Simulation summary

| formula | symmetry | functional | result |
|---|---|---|---|
| orthorhombic Ta3W2Mo3 | Pmmm | r²SCAN | Ta 5d PDOS at EF (states/eV/Ta atom) 0.30; W 5d PDOS at EF (states/eV/W atom) 0.40; Mo 4d PDOS at EF (states/eV/Mo atom) 0.41 |
| Zr2TiNbN | P4/mmm | r²SCAN | average atomic basin volume of zirconium from Bader analysis 16.3 Å^3; average atomic basin volume of titanium from Bader analysis 13.0 Å^3; average atomic basin volume of niobium from Bader analysis 27.1 Å^3; average atomic basin volume of nitrogen from Bader analysis 11.9 Å^3 |
| orthorhombic Cs2AgTaS4 | Fddd | r²SCAN+rVV10 shifted to the HSE06 gap | refractive index n along [100] at λ = 589 nm 2.25; n (E ∥ b, λ = 589 nm) 2.15; real part of the refractive index for E ∥ c at 589 nm 2.13 |
| monoclinic Fe2P2O7 | C2/m | r²SCAN+U | electron effective mass m* 1.50 m_0 |
| rhombohedral K2TlAlF6 | R-3 | r²SCAN | minimum Al–F interatomic distance 1.82 Å; minimum K–F interatomic distance 2.64 Å; minimum Tl–F interatomic distance 2.70 Å |
| tetragonal CaAc2TlN | P4/mmm | r²SCAN+rVV10 | mean Bader effective charge QB of Ca 1.30 e; mean Bader effective charge QB of Ac 1.49 e; mean Bader effective charge QB of Tl -2.27 e; mean Bader effective charge QB of N -2.00 e |
| tetragonal ScZrGa6 | P4/mmm | r²SCAN | imaginary dielectric function ε2 (interband only) at 3 eV 16; imaginary dielectric function ε2 (interband only) at 5 eV 12 |
| A-site-ordered perovskite YCu3Mn4O12 | Im-3 | r²SCAN+U | n(O 2p) per atom summed over filled states 5.0; O 2p-band center vs. EF (occupied states) -4.33 eV |